Calculated properties

tetragonal CeAg2Ge2 in I4/mmm, (101) surface plane, terminated by Ag over Ge and, on the other side, terminated by Ce over Ag | r2SCAN meta-GGA | mean surface energy: 1.25 J/m² | mean tensile surface stress averaged over directions: 0.4 N/m
trigonal LaZrNi2Ge2 in P-3m1, (10-11) surface plane, terminated by Zr over Ni and, on the other side, terminated by Ni over Ge | r2SCAN meta-GGA | mean surface energy: 1.61 J/m² | mean tensile surface stress averaged over directions: 0.7 N/m
Ba3InGaSn2 in Imm2, (101) surface, ending in Ba over Sn, Ba, Sn, Ba and Ga and, on the other side, ending in In over Ga | r2SCAN meta-GGA | mean surface energy: 0.68 J/m² | mean tensile surface stress averaged over directions: 0.6 N/m
cubic quadruple perovskite LaMn7O12, (100) surface plane, terminated by a half layer of O over 2 O and 4 Mn and, on the other side, terminated by a half layer of O over LaMn3O4 | r2SCAN meta-GGA | mean surface energy: 1.50 J/m² | mean tensile surface stress averaged over directions: 2.4 N/m
Zr6Pd7Al16 in Fm-3m, (100) surface, ending in 4 Al over Zr and, on the other side, ending in 4 Al over Zr4Pd3 | r2SCAN meta-GGA | mean surface energy: 1.92 J/m² | mean tensile surface stress averaged over directions: 0.6 N/m
rhombohedral Sc16O15 in R-3m, (10-11) surface plane, terminated by 3 O over 4 Sc and, on the other side, terminated by 4 Sc over 4 O, 4 Sc, 4 O, 4 Sc and 4 O | r2SCAN meta-GGA | mean surface energy: 1.30 J/m² | mean tensile surface stress averaged over directions: 1.0 N/m
Nb7P4 in C2/m, (001) surface, ending in Nb over NbP and, on the other side, ending in Nb over Nb and P | r2SCAN meta-GGA | mean surface energy: 2.21 J/m² | mean tensile surface stress averaged over directions: 0.1 N/m
orthorhombic Er2ReB6 in Pbam, (010) surface plane, terminated by B over ErB and, on the other side, terminated by B over B | r2SCAN meta-GGA | mean surface energy: 2.71 J/m² | mean tensile surface stress averaged over directions: 0.9 N/m
Ho5Ge3C in P63/mcm, (10-11) surface, ending in Ho over HoGe and, on the other side, ending in C over Ho | r2SCAN meta-GGA | mean surface energy: 1.23 J/m² | mean tensile surface stress averaged over directions: 0.8 N/m
hexagonal La2In in P-6m2, (0001) surface plane, terminated by a half layer of La over LaIn | r2SCAN meta-GGA | mean surface energy: 0.87 J/m² | mean tensile surface stress averaged over directions: 0.8 N/m
SrIrO4 in Pbcm, (010) surface, ending in 2 O over O and, on the other side, ending in Sr over 2 O | r2SCAN meta-GGA | mean surface energy: 0.96 J/m² | mean tensile surface stress averaged over directions: 0.0 N/m
orthorhombic InAl4S7 in Pmn21, (100) surface plane, terminated by AlS2 over AlS and, on the other side, terminated by InS over AlS2 | r2SCAN meta-GGA | mean surface energy: 0.39 J/m² | filled surface states above valence top: 0.21 eV | mean tensile surface stress averaged over directions: 0.0 N/m
orthorhombic Tb2Rh3Sn5 in Cmc21, (001) surface plane, terminated by Sn (out of RhSn) over TbRh and, on the other side, terminated by Sn over Rh (out of RhSn) and Rh | r2SCAN meta-GGA | mean surface energy: 1.22 J/m² | mean tensile surface stress averaged over directions: 1.1 N/m
tetragonal HoZrSb in I4/mmm, (103) surface plane, terminated by Zr over Sb and, on the other side, terminated by Sb over Ho | r2SCAN+rVV10 | mean surface energy: 1.62 J/m² | mean tensile surface stress averaged over directions: 1.1 N/m
cubic K4SrU3O12 in Im-3m, (100) surface plane, terminated by K4O2 over O and, on the other side, terminated by O over SrU3O8 | r2SCAN meta-GGA | mean surface energy: 0.70 J/m² | filled surface states above valence top: 0.22 eV | mean tensile surface stress averaged over directions: 0.3 N/m
Nb2AuSn in I4/mmm, (101) surface, ending in Sn over Nb and, on the other side, ending in Nb over Au | r2SCAN meta-GGA | mean surface energy: 1.99 J/m² | mean tensile surface stress averaged over directions: 2.0 N/m
orthorhombic ordered Sc0.5Al0.5N in Pmc21, (100) surface plane, terminated by AlN over ScN and, on the other side, terminated by ScN over AlN | r2SCAN meta-GGA | mean surface energy: 1.82 J/m² | empty surface states below conduction bottom: 1.58 eV | mean tensile surface stress averaged over directions: 0.4 N/m
hexagonal Ni2Si in P-62m, (11-20) surface plane, terminated by Ni over 2 Ni and, on the other side, terminated by 2 Ni over 3 Si | r2SCAN meta-GGA | mean surface energy: 2.39 J/m² | mean tensile surface stress averaged over directions: 3.2 N/m
monoclinic ordered AgAlTe1.5Se0.5 in C2, (001) surface plane, terminated by Te over Al and, on the other side, terminated by Ag over Te | r2SCAN+rVV10 | mean surface energy: 0.47 J/m² | mean tensile surface stress averaged over directions: 0.2 N/m
hexagonal Ta4GaC3 in P63/mmc, (0001) surface plane, terminated by Ta over C and, on the other side, terminated by Ga over Ta | r2SCAN meta-GGA | mean surface energy: 2.39 J/m² | mean tensile surface stress averaged over directions: 2.8 N/m
rhombohedral Bi2NiTiO6 in R3, (10-14) surface plane, terminated by O over 2 O | r2SCAN+U | mean surface energy: 0.94 J/m² | mean tensile surface stress averaged over directions: 0.1 N/m
Ba4TiRu3O12 in R-3m, (10-11) surface, ending in Ti over Ba and, on the other side, ending in Ba over O | r2SCAN meta-GGA | mean surface energy: 1.13 J/m² | mean tensile surface stress averaged over directions: 0.0 N/m
AgZn2InTe4 in I-42m, (110) surface, ending in Zn2Te2 over AgInTe2 and, on the other side, ending in AgInTe2 over Zn2Te2 | r2SCAN+rVV10 | mean surface energy: 0.41 J/m² | mean tensile surface stress averaged over directions: 0.4 N/m
tetragonal LaPtGe in I41md, (001) surface plane, terminated by a half layer of La over Ge and, on the other side, terminated by a half layer of La over Pt | r2SCAN meta-GGA | mean surface energy: 1.49 J/m² | mean tensile surface stress averaged over directions: -0.2 N/m
hexagonal TbCo3B2 in P6/mmm, (11-20) surface plane, terminated by 2 Co over TbCoB2 and, on the other side, terminated by TbCoB2 over 2 Co | r2SCAN meta-GGA | mean surface energy: 2.84 J/m² | mean tensile surface stress averaged over directions: -1.8 N/m
Co23B6 in Fm-3m, (100) surface, ending in 2 Co over B and, on the other side, ending in B over 4 Co | r2SCAN meta-GGA | mean surface energy: 2.71 J/m² | mean tensile surface stress averaged over directions: 1.0 N/m
cubic Sc4Co7Ge6 in Im-3m, (110) surface plane, terminated by Sc2CoGe2 over 2 Co and, on the other side, terminated by 2 Co over 2 Ge | r2SCAN meta-GGA | mean surface energy: 1.86 J/m² | mean tensile surface stress averaged over directions: 0.9 N/m
monoclinic BeSnAsP in Cc, (001) surface plane, terminated by a half layer of AsP over BeSn | r2SCAN meta-GGA | mean surface energy: 0.99 J/m² | empty surface states below conduction bottom: 0.48 eV | mean tensile surface stress averaged over directions: 1.0 N/m
tetragonal TiW3 in P4/mmm, (110) surface plane, terminated by 2 W over TiW and, on the other side, terminated by TiW over 2 W | r2SCAN meta-GGA | mean surface energy: 3.49 J/m² | mean tensile surface stress averaged over directions: 1.1 N/m
Sr2CuO2(CO3) in I4/m, (101) surface, ending in Cu2O2 over O and, on the other side, ending in O over 2 Sr, O and O3C | r2SCAN meta-GGA | mean surface energy: 0.79 J/m² | empty surface states below conduction bottom: 0.40 eV | mean tensile surface stress averaged over directions: 1.3 N/m
C40 CrSi2 in P6222, (10-10) surface plane, terminated by Cr over 2 Si and, on the other side, terminated by 2 Si over Si | r2SCAN meta-GGA | mean surface energy: 2.56 J/m² | mean tensile surface stress averaged over directions: 3.2 N/m
tetragonal Ta3Mo3N4 in P4mm, (001) surface plane, terminated by N over Ta, Mo, Ta, N, N and Ta and, on the other side, terminated by N over Mo | r2SCAN meta-GGA | mean surface energy: 1.36 J/m² | mean tensile surface stress averaged over directions: 6.5 N/m